{"formula": "one Sn atom on a free-standing h-BN sheet, one layer thick, with a 21.8° grain boundary built from 5-7 dislocation cores with B-B bonds", "xc": "r2SCAN+rVV10", "remark": "not checked against measurements", "barrier to pass through the sheet from where it lands (from above) [eV]": 5.93, "barrier to pass through the sheet from where it lands (from below) [eV]": 5.78}
{"formula": "one tin atom on an unsupported 1H-phase MoS₂ monolayer with one sulfur vacancy on the upper side", "xc": "r2SCAN+rVV10", "remark": "not checked against measurements; assumes that the spin changes freely", "barrier to pass through the sheet from where it lands (from above) [eV]": 7.13, "barrier to pass through the sheet from where it lands (from below) [eV]": 5.36}